Computed values

amorphous InGaZnO4 cooled from the melt at 3 K/ps, O atom (bonded to 2 In and 2 Ga; 3.98 Å from the defect) at interstitial H (charge -1; as a hydroxyl; nearest metals Ga at 2.4 Å, Ga at 2.4 Å, Zn at 2.5 Å, In at 3.1 Å and In at 3.2 Å) by r2SCAN meta-GGA (remark: not checked against measurements; a learned potential made the glass; metals trap two of the electrons, and in HSE06 such forms are almost never as stable as charge +1; includes a lasting rearrangement of the glass; without the cell's charged background, about 0.2 eV higher per unit of positive charge; with the core hole its sign may differ) -> initial-state O 1s core-level binding energy shift relative to the O average in the defect-free film 0.02 eV, initial-state chemical shift of the O 1s XPS binding energy from the same atom's defect-free value -0.40 eV
amorphous phase of In-Ga-Zn-O with 1:1:4 cation stoichiometry, O atom (bonded to 4 Zn; to 1 In and 3 Zn without the defect; 1.50 Å from the defect) at interstitial H (charge -1; as a hydroxyl; nearest metals Zn at 2.2 Å, Zn at 2.3 Å, In at 2.5 Å, Zn at 2.7 Å and Zn at 2.9 Å) by r2SCAN meta-GGA (remark: not checked against measurements; a learned potential made the glass; metals trap two of the electrons, and in HSE06 such forms are almost never as stable as charge +1; includes a lasting rearrangement of the glass; without the cell's charged background, about 0.2 eV higher per unit of positive charge; with the core hole its sign may differ) -> initial-state O 1s core-level binding energy shift relative to the O average in the defect-free film -0.60 eV, initial-state chemical shift of the O 1s XPS binding energy from the same atom's defect-free value -0.30 eV
amorphous GaZnO_x (Ga/Zn = 2/1), O atom (of a hydroxyl; neighbours Zn at 1.95 Å (which has 4 O), Zn at 2.04 Å (2 O), Zn at 2.08 Å (5 O); H at 0.995 Å; 0.99 Å from the defect) at interstitial H (charge -1; as a hydroxyl; nearest metals Zn at 2.4 Å, Zn at 2.5 Å, Zn at 2.6 Å, Zn at 2.8 Å and Ga at 2.8 Å) by r2SCAN meta-GGA (remark: not checked against measurements; a learned potential made the glass; metals trap two of the electrons, and in HSE06 such forms are almost never as stable as charge +1; includes a lasting rearrangement of the glass; without the cell's charged background, about 0.2 eV higher per unit of positive charge; with the core hole its sign may differ) -> initial-state O 1s core-level binding energy shift relative to the O average in the defect-free film 0.42 eV, initial-state chemical shift of the O 1s XPS binding energy from the same atom's defect-free value 1.66 eV
amorphous Ga2O3, O atom (bonded to 3 Ga; 2.26 Å from the defect) at interstitial H (charge +1; as a hydroxyl; nearest metals Ga at 2.3 Å, Ga at 2.3 Å, Ga at 2.8 Å, Ga at 2.8 Å and Ga at 3.2 Å) by r2SCAN meta-GGA (remark: not checked against measurements; a learned potential made the glass; without the cell's charged background, about 0.2 eV higher per unit of positive charge; with the core hole its sign may differ) -> initial-state O 1s core-level binding energy shift relative to the O average in the defect-free film 0.43 eV, initial-state chemical shift of the O 1s XPS binding energy from the same atom's defect-free value 0.16 eV
amorphous In2O3, O atom (neighbours In at 2.07 Å (which has 4 O), In at 2.11 Å (5 O), In at 2.17 Å (6 O); 2.59 Å from the defect) at an O vacancy holding one H (charge +1; as H on metal; the missing O was bonded to 3 In; nearest metals In at 1.9 Å, In at 2.3 Å, In at 2.4 Å, In at 3.4 Å and In at 4.0 Å) by r2SCAN meta-GGA (remark: not checked against measurements; a learned potential made the glass; without the cell's charged background, about 0.2 eV higher per unit of positive charge; with the core hole its sign may differ) -> initial-state O 1s core-level binding energy shift relative to the O average in the defect-free film -0.04 eV, initial-state chemical shift of the O 1s XPS binding energy from the same atom's defect-free value 0.56 eV
amorphous In-Ga-Zn oxide (In:Ga:Zn = 2:1:1), O atom (neighbours Zn at 1.93 Å (which has 4 O), In at 2.09 Å (6 O), In at 2.13 Å (5 O); 2.47 Å from the defect) at interstitial H (charge -1; as H on metal; nearest metals In at 1.8 Å, In at 2.3 Å, Zn at 2.4 Å, Zn at 3.0 Å and Zn at 3.1 Å) by r2SCAN meta-GGA (remark: not checked against measurements; a learned potential made the glass; usually not the lowest form at this charge; without the cell's charged background, about 0.2 eV higher per unit of positive charge; with the core hole its sign may differ) -> initial-state O 1s core-level binding energy shift relative to the O average in the defect-free film -0.53 eV, initial-state chemical shift of the O 1s XPS binding energy from the same atom's defect-free value -1.04 eV
amorphous GaZnO_x (Ga/Zn = 1/1), O atom (bonded to 1 Ga and 2 Zn; 2.41 Å from the defect) at interstitial H (charge -1; as a hydroxyl; nearest metals Zn at 2.3 Å, Ga at 2.3 Å, Ga at 2.5 Å, Ga at 3.2 Å and Zn at 3.3 Å) by r2SCAN meta-GGA (remark: not checked against measurements; a learned potential made the glass; it may ionize in a larger cell; metals trap two of the electrons, and in HSE06 such forms are almost never as stable as charge +1; includes a lasting rearrangement of the glass; without the cell's charged background, about 0.2 eV higher per unit of positive charge; with the core hole its sign may differ) -> initial-state O 1s core-level binding energy shift relative to the O average in the defect-free film -0.84 eV, initial-state chemical shift of the O 1s XPS binding energy from the same atom's defect-free value 0.19 eV
amorphous phase of In-Ga-Zn-O with 1:3:2 cation stoichiometry, O atom (bonded to 4 Zn; 3.75 Å from the defect) at interstitial H (charge -1; as a hydroxyl; nearest metals Ga at 2.4 Å, Zn at 2.5 Å, Zn at 2.5 Å, Zn at 2.7 Å and Ga at 2.7 Å) by r2SCAN meta-GGA (remark: not checked against measurements; a learned potential made the glass; metals trap two of the electrons, and in HSE06 such forms are almost never as stable as charge +1; includes a lasting rearrangement of the glass; without the cell's charged background, about 0.2 eV higher per unit of positive charge; with the core hole its sign may differ) -> initial-state O 1s core-level binding energy shift relative to the O average in the defect-free film 0.17 eV, initial-state chemical shift of the O 1s XPS binding energy from the same atom's defect-free value -0.10 eV
amorphous phase of In-Ga-Zn-O with 1:1:2 cation stoichiometry, O atom (bonded to 1 In and 2 Zn; 2.61 Å from the defect) at an O vacancy holding two H (charge 0; as two H on metals; the missing O was bonded to 2 In and 2 Zn; nearest metals Zn at 2.1 Å, Zn at 2.2 Å, In at 2.2 Å, In at 2.5 Å and Zn at 3.5 Å) by r2SCAN meta-GGA (remark: not checked against measurements; a learned potential made the glass; with the core hole its sign may differ) -> initial-state O 1s core-level binding energy shift relative to the O average in the defect-free film -0.39 eV, initial-state chemical shift of the O 1s XPS binding energy from the same atom's defect-free value -0.18 eV
amorphous In-Ga-Zn oxide (In:Ga:Zn = 10:1:1), O atom (bonded to 2 In and 1 Ga; 3.13 Å from the defect) at an O vacancy holding one H (charge +1; as H on metal; the missing O was bonded to 3 In; nearest metals In at 1.8 Å, In at 2.2 Å, In at 2.3 Å, In at 3.2 Å and In at 3.6 Å) by r2SCAN meta-GGA (remark: not checked against measurements; a learned potential made the glass; without the cell's charged background, about 0.2 eV higher per unit of positive charge; with the core hole its sign may differ) -> initial-state O 1s core-level binding energy shift relative to the O average in the defect-free film 0.87 eV, initial-state chemical shift of the O 1s XPS binding energy from the same atom's defect-free value 0.02 eV
amorphous phase of In-Ga-Zn-O with 3:1:2 cation stoichiometry, O atom (bonded to 1 In, 1 Ga and 2 Zn; 2.90 Å from the defect) at interstitial H (charge -1; as a hydroxyl; nearest metals Zn at 2.3 Å, Zn at 2.5 Å, In at 2.8 Å, In at 2.8 Å and Zn at 2.9 Å) by r2SCAN meta-GGA (remark: not checked against measurements; a learned potential made the glass; it may ionize in a larger cell; metals trap two of the electrons, and in HSE06 such forms are almost never as stable as charge +1; without the cell's charged background, about 0.2 eV higher per unit of positive charge; with the core hole its sign may differ) -> initial-state O 1s core-level binding energy shift relative to the O average in the defect-free film 0.44 eV, initial-state chemical shift of the O 1s XPS binding energy from the same atom's defect-free value 0.06 eV
amorphous phase of In-Ga-Zn-O with 4:1:1 cation stoichiometry, O atom (bonded to 3 In and 1 Zn; 3.22 Å from the defect) at interstitial H (charge +1; as a hydroxyl; nearest metals Ga at 2.4 Å, In at 2.7 Å, In at 2.7 Å, Ga at 2.9 Å and Ga at 3.1 Å) by r2SCAN meta-GGA (remark: not checked against measurements; a learned potential made the glass; without the cell's charged background, about 0.2 eV higher per unit of positive charge; with the core hole its sign may differ) -> initial-state O 1s core-level binding energy shift relative to the O average in the defect-free film 0.40 eV, initial-state chemical shift of the O 1s XPS binding energy from the same atom's defect-free value 0.29 eV
amorphous In-Ga oxide (In:Ga = 3:1), O atom (bonded to 2 In and 1 Ga; 2.58 Å from the defect) at an O vacancy holding one H (charge +1; as H on metal; the missing O was bonded to 4 In; nearest metals In at 2.0 Å, In at 2.4 Å, In at 2.5 Å, In at 2.6 Å and In at 3.2 Å) by r2SCAN meta-GGA (remark: not checked against measurements; a learned potential made the glass; without the cell's charged background, about 0.2 eV higher per unit of positive charge; with the core hole its sign may differ) -> initial-state O 1s core-level binding energy shift relative to the O average in the defect-free film -0.02 eV, initial-state chemical shift of the O 1s XPS binding energy from the same atom's defect-free value 0.15 eV
amorphous In-Ga-Zn oxide (In:Ga:Zn = 4:2:3), O atom (bonded to 2 In and 1 Zn; 3.38 Å from the defect) at an O vacancy holding one H (charge -1; as H on metal; the missing O was bonded to 3 In; nearest metals In at 1.4 Å, In at 2.1 Å, In at 2.3 Å, Zn at 2.9 Å and Zn at 3.3 Å) by r2SCAN meta-GGA (remark: not checked against measurements; a learned potential made the glass; it may ionize in a larger cell; metals trap two of the electrons, and in HSE06 such forms are almost never as stable as charge +1; without the cell's charged background, about 0.2 eV higher per unit of positive charge; with the core hole its sign may differ) -> initial-state O 1s core-level binding energy shift relative to the O average in the defect-free film -0.34 eV, initial-state chemical shift of the O 1s XPS binding energy from the same atom's defect-free value 0.00 eV
amorphous phase of In-Ga-Zn-O with 5:1:6 cation stoichiometry, O atom (bonded to 1 In and 3 Zn; 3.48 Å from the defect) at an O vacancy (charge +2; the missing O was bonded to 2 In and 2 Zn; nearest metals In at 2.5 Å, Zn at 2.6 Å, Zn at 2.6 Å, Zn at 2.6 Å and In at 2.7 Å) by r2SCAN meta-GGA (remark: not checked against measurements; a learned potential made the glass; without the cell's charged background, about 0.2 eV higher per unit of positive charge; with the core hole its sign may differ) -> initial-state O 1s core-level binding energy shift relative to the O average in the defect-free film 0.67 eV, initial-state chemical shift of the O 1s XPS binding energy from the same atom's defect-free value 0.38 eV
amorphous InZnO_x (In/Zn = 1/1), O atom (bonded to 3 Zn; to 1 In and 3 Zn without the defect; 3.03 Å from the defect) at an O vacancy (charge 0; the missing O was bonded to 3 In and 1 Zn; nearest metals Zn at 1.8 Å, In at 2.0 Å, In at 2.5 Å, In at 2.7 Å and Zn at 2.8 Å) by r2SCAN meta-GGA (remark: not checked against measurements; a learned potential made the glass; with the core hole its sign may differ) -> initial-state O 1s core-level binding energy shift relative to the O average in the defect-free film -0.04 eV, initial-state chemical shift of the O 1s XPS binding energy from the same atom's defect-free value -0.28 eV